{"formula": "Zr₃PdGa₃", "sg": "Cmcm", "xc": "r²SCAN", "crystallographic density Dx [g cm⁻³]": 7.59, "energy above the lowest-energy combination of other phases [meV atom⁻¹]": 69, "cohesive energy Ec [eV per atom]": 4.94, "N(EF) [per eV per atom]": 0.86}